Simulation summary

We ran r²SCAN on La4Pd3Cu(111) surface (#25) and found that its specific surface energy is 0.86 J/m2.
We ran r2SCAN+rVV10 on sulvanite-type Cu3TaSe4 (P-43m) and found that its cell volume per atom is 22.1 Å³ per atom.
We ran PBEsol on Ti3SiN2 (#194) and found that its cell volume per atom is 11.1 Å³ per atom.
We ran B3LYP on Pb7InZr8O24 (#1) and found that its crystallographic density D_x is 7.40 g/cm3 and its E_hull (compound itself excluded from the hull) is 90 meV/atom.
When HfTaRe(100) surface (#74) is calculated with r²SCAN, the specific surface energy is 3.11 J/m2.
When MgAl2Te4 (#82) is calculated with HSE06, the calculated minimum vertical gap between the valence and conduction bands is 3.04 eV and the calculated electronic band gap E_g with SOC included is 2.72 eV.
We ran r2SCAN+U on Sr15BeCo8Nb8O48 (#1) and found that its bulk modulus K is 182 GPa.
When half-Heusler YNiBi is calculated with r2SCAN+rVV10, the crystallographic density D_x is 8.95 g/cm3, the E_hull (compound itself excluded from the hull) is -6 meV/atom and the atomization energy per atom is 4.70 eV per atom.
When the (201) surface of Y3HfN4 (Cmmm) is calculated with r²SCAN, the work function Φ is 1.74 eV.
We ran r²SCAN on Hg as a dilute alloying solute in α-diplatinum silicide and found that its mercury heat of solution is 1.23 eV, its enthalpy of solution of Hg at saturation is 1.37 eV, its volume change per Hg solute atom is 12.2 Å³ and its Hg–vacancy binding energy is -0.19 eV.
When UTi4N4 (#87) is calculated with r²SCAN, the weighted surface energy of the Wulff shape is 1.28 J/m2, the area fraction of the dominant facet family in the Wulff shape is 70.3 %, the equilibrium crystal shape (ECS) flatness is 1, the elongation of the Wulff shape is 1.18 and the E_form (5 nm NP) is -1.432 eV per atom.
We ran a learned potential, on slabs that it relaxed and DFT didn't on Y5W2O12 (#12) and found that its mean surface energy γ of the equilibrium morphology (slabs relaxed by ML force field, not by DFT) is 1.40 J/m2, its Wulff area fraction of the main facet family from slabs relaxed with a machine-learning potential but not with DFT is 48 %, its Wulff shape flatness (MLIP-relaxed slabs, no DFT relaxation) is 1.23, its Wulff shape elongation (MLIP-relaxed slabs, no DFT relaxation) is 1.05 and its Wulff particle sphericity Ψ (surface slabs relaxed by a machine-learning force field, not DFT) is 0.91.
We ran r²SCAN on Mn3Al9Sn (#194) and found that its largest atomic magnetic moment is 2.46 Bohr magnetons, its saturation magnetisation μ_0M_s is 0.00 T, its spin polarization ratio at the Fermi energy (absolute value) is 0.00 % and its energy gain of the FM state over the most stable alternative spin configuration is -23 meV per magnetic atom.
When Sr24Hf5ZrO36 (#147) is calculated with r²SCAN, the crystallographic density D_x is 5.88 g/cm3, the E_hull (compound itself excluded from the hull) is 66 meV/atom and the atomization energy per atom is 5.98 eV per atom.
We ran the study of a defect (r2SCAN, against HSE06's band edges) on Au_Al in GaAlAsP (#160) and found that its defect formation energy (DFE) with E_F at the center of the band gap, under defect-favoring growth conditions is 1.53 eV.
We ran r²SCAN on CdAlAsTe (#160) and found that its magnetic moment is 0.00 μ_B/atom.